* IrCu<sub>2</sub> [Immm]: DFT (PBEsol) atomic volume 12.5 Å3/atom
* MgNb<sub>2</sub>O<sub>6</sub> [P2<sub>1</sub>/c]: r2SCAN meta-GGA ρ<sub>calc</sub> 4.724 g/cm3, average nearest-neighbor distance ⟨d<sub>NN</sub>⟩ 1.902 Å, unit-cell edge length a 5.229 Å, length of lattice vector b 4.779 Å, unit cell dimension c 9.950 Å, lattice angle β of the conventional cell 120.1 deg; vs lab value: MgNb2O6 (columbite, Pbcn): density = 5.04 g/cm³
* CdZnTe2 [R3m], +6.75% shear strain between [1-100] and [0001]: r2SCAN meta-GGA strain energy per atom 6.911 meV atom⁻¹, tangential stress 1.024 GPa
* Cs<sub>2</sub>H<sub>2</sub>FI<sub>3</sub> [Fmm2]: r2SCAN meta-GGA calculated smallest valence-to-conduction band gap at the same k-point 4.049 eV
* Nb<sub>2</sub>WB<sub>6</sub> [R-3m]: PET-MAD-S 1.6 (machine-learned potential) incompressibility 217 GPa
* SrPd<sub>2</sub>SiAs [I4mm], constrained to the SrPd<sub>2</sub>SiP lattice: r2SCAN meta-GGA (remark: without LO-TO splitting) highest optical phonon frequency at Γ 358 cm^-1
* ZnGa<sub>2</sub>SiP<sub>4</sub> [I-42m]: r2SCAN meta-GGA largest normal-mode wavenumber at the simulation cell's Brillouin-zone center 473.3 cm^-1
* NiAgAl<sub>2</sub> [R3m]: DFT (PBEsol) C<sub>13</sub> 77.14 GPa, C<sub>33</sub> 223.8 GPa, C<sub>44</sub> 47.00 GPa, ν (Hill average) 0.334, longitudinal sound velocity v<sub>l</sub> (polycrystalline) 5.277 km s⁻¹, polycrystalline transverse sound velocity 2.634 km s⁻¹
* In<sub>4</sub>Al<sub>3</sub>Sb<sub>3</sub>As<sub>4</sub> [R3m]: r2SCAN meta-GGA atomic volume 28.7 Å3/atom
* Nb5Pd [Cmmm], -2% biaxial strain in the (010) plane: HSE06 hybrid DFT lowest zone-center optical phonon frequency (negative if imaginary) 109.0 cm^-1
* Sc<sub>2</sub>InSe [R-3m]: HSE06 hybrid DFT (remark: doubtful: it includes the strain energy of another functional's geometry) formation energy -1.12 eV per atom
* Li<sub>3</sub>PSe<sub>3</sub>S [Cm]: r2SCAN meta-GGA (remark: without LO-TO splitting) highest optical phonon frequency at Γ 512 cm^-1